{"formula": "Ga₃MnNb₁₁O₃₆W", "sg": "P1", "xc": "r2SCAN", "atomic volume [Å^3/atom]": 12.2}
{"formula": "manganese gallium nitride (1 0 0) surface", "sg": "Pm3̄m", "xc": "r2SCAN", "surface formation energy [J m⁻²]": 1.15}
{"formula": "F₁₂H₁₂KN₃Sn₄ (022̄1) surface", "sg": "R3", "xc": "r2SCAN", "remark": "perhaps lowered by a distortion", "surface formation energy [J m⁻²]": 0.14}
{"formula": "Os₂RuTeV₂", "sg": "I4/mmm", "xc": "r2SCANh", "enthalpy of formation [eV per atom]": -0.25}
{"formula": "Co₂DyGa", "sg": "Pmma", "xc": "r2SCAN", "remark": "4f moments left out; the magnetic order is undecided", "magnetic moment per atom [μB/atom]": 0.00}
{"formula": "Ge₃HfLu₄O₁₄", "sg": "R3̄m", "xc": "r2SCAN", "elastic shear modulus [GPa]": 120, "E [GPa]": 304}
{"formula": "CrZr2VN4", "sg": "Cm", "case": "(20-1) surface", "xc": "r2SCAN", "surface formation energy [J m⁻²]": 1.88}
{"formula": "CuInMo₂O₈", "sg": "C2/c", "xc": "r2SCAN", "enthalpy of formation [eV per atom]": -1.87}
{"formula": "CNi₆Sn₂", "sg": "Fm3̄m", "case": "face: (1 0 0)", "xc": "PBEsol, with faces that a learned potential relaxed and DFT didn't", "5 nm particle formation energy from slabs optimized with a machine learning potential rather than DFT [eV per atom]": -0.013}
{"formula": "SnAs", "sg": "P63/mmc", "xc": "r2SCAN+rVV10", "ρ_calc [g/cc]": 5.49, "cohesive energy per atom [eV per atom]": 3.32, "density of states at the Fermi level [per eV per atom]": 0.046}
{"formula": "Ag4Bi4O4S5", "sg": "I4/mmm", "case": "(001) surface", "xc": "r2SCAN+rVV10", "workfunction [eV]": 6.53}
{"formula": "HgMnO₃", "sg": "P1̄", "xc": "r2SCAN+U", "enthalpy of formation [eV per atom]": -1.25}